1. SiCl₂CH₃* → CH₃* + SiCl₂* on Si-terminated C54-TiSi₂(111): harmonic transition-state theory on r2SCAN+rVV10//rev-vdW-DF2 (remark: the same calculation in rev-vdW-DF2 missed its lab check on barriers) log10 k_fwd (s⁻¹) at 200 °C 3.4, log10 k_fwd (s⁻¹) at 300 °C 5.0, log10 k_fwd (s⁻¹) at 400 °C 6.1, base-10 logarithm of the per-site reverse rate constant in s⁻¹ at 300 °C and unit coverages 7.5